DFT results

Task: estimate the r²SCAN result for tetragonal barium gold oxide (BaAu₂O₄) (I4₁/a).
Answer: static dielectric constant 10

Measurements on BaO (Fm-3m) find a static permittivity of 34 (rocksalt).
Q: What does HSEsol give for rock-salt BaO (Fm-3m)?
A: The static dielectric constant is 58.

Task: estimate the r²SCAN result for orthorhombic BaO₇Si₂Zn₂ (Cmcm).
Answer: static dielectric constant 9

Q: What does r²SCAN give for BaSrO2 (R-3m)?
A: The static dielectric constant is 29.

Task: estimate the r2SCAN+rVV10 result for Cs3Sb2Cl9 (Pnma).
Answer: static dielectric constant 12

Q: What does r²SCAN give for hexagonal gold scandium oxide (AuScO₂) (P6₃/mmc)?
A: The static dielectric constant is 14.

Q: What does r²SCAN give for Cs3Sr2H7 (I4/mmm)?
A: The static dielectric constant is 11.

Task: estimate the r2SCANh result for Ca23ZnSn4O32 (Cmmm).
Answer: static dielectric constant 18

Task: estimate the r2SCAN+rVV10 result for orthorhombic lanthanum hafnium selenide (La₂HfSe₅) (Pnma).
Answer: static dielectric constant 21

Task: estimate the r²SCAN result for rhombohedral B₂O₆PbSn (R3̄).
Answer: static dielectric constant 14

Q: What does HSE give for epsilon-silver vanadium oxide?
A: The static dielectric constant is 78.

Q: What does r2SCAN, with HSE06's ε∞ give for GdNbO4 (C2/c)?
A: The static dielectric constant is 20.

Task: estimate the HSE result for wolframite indium tantalate (P2/c).
Answer: static dielectric constant 17

Q: What does r²SCAN give for monoclinic zirconium tin oxide (ZrSnO₄) (P2/c)?
A: The static dielectric constant is 18.

Task: estimate the HSE result for Ba3Mo2O9 (R-3c).
Answer: static dielectric constant 20

Q: What does HSE give for trigonal HfNdO₆Sb (P312)?
A: The static dielectric constant is 15.